Formula, Symmetry, Functional, Remark, Result
C2H3P, "Cmc21, #36", vdW-DF3-opt2, -, lowest optical phonon at the zone centre (negative if imaginary) 71.71 cm⁻¹
sodium copper arsenide Na5CuAs2, "R-3m, #166", HSE, -, formation energy -0.44 eV/atom
NbMo4Co intermetallic, "F-43m, #216", HSE, not the ground state, density of states within about 0.2 eV of the Fermi level 0.515 states/eV per atom; spin polarisation near the Fermi level 3.80 %; largest spin moment on one atom 2.599 μB
CoCuAl, P3m1, PET-OMat-S (machine-learned potential), -, bulk modulus 128 GPa